First-principles data

crystal; space group; method; remark; resistivity at 300 K [μΩ cm]
tetragonal Hf2Ru; P4/mmm; r²SCAN; -; 32.1
tetragonal Ti2NiAl8; P4/mmm; GGA-PBEsol; -; 26.0
tetragonal Mo2WB2; P4/mbm; GGA-PBEsol; -; 21.2
tetragonal Sr2Cu2GeSi; P4mm; r²SCAN; -; 28.6
trigonal SrMgZn2Si2; P-3m1; r²SCAN; doubtful; 74.9
tetragonal LaZnGa3; I4mm; GGA-PBEsol; -; 21.4
tetragonal HfNbPd; P4/nmm; r²SCAN; -; 25.4
cubic MgScPtRh; F-43m; r²SCAN; -; 8.4